We ran WC on a sheet of Bi6SSe4Te4 (remark: doubtful) and found that its ionisation energy is 5.8 eV.

When a freestanding sheet of WMoSe4 (+3.6% uniaxial strain in its plane, at right angles to a shortest lattice vector) is calculated with LAK, the ionisation energy is 5.4 eV.

We ran HSE06 hybrid DFT on a freestanding sheet of germanium selenide (GeSe) (+1.5% biaxial strain in its plane) and found that its ionisation energy is 4.7 eV.

We ran PBE+D3(BJ) on a freestanding sheet of Ga2SeS (remark: doubtful) and found that its ionisation energy is 5.9 eV.

We ran DFT (PBE) on a freestanding sheet of platinum disulfide (PtS2) and found that its ionisation energy is 6.4 eV.

We ran DFT-LDA on a freestanding sheet of tungsten disulfide (WS2) (+1.5% biaxial strain in its plane) and found that its ionisation energy is 6.0 eV.

We ran DFT-LDA on a freestanding sheet of Ge2Sb2S5 and found that its ionisation energy is 5.4 eV.

When a freestanding sheet of WMoS4 (+2% uniaxial strain in its plane, at right angles to a shortest lattice vector) is calculated with vdW-DF-cx, the ionisation energy is 5.9 eV.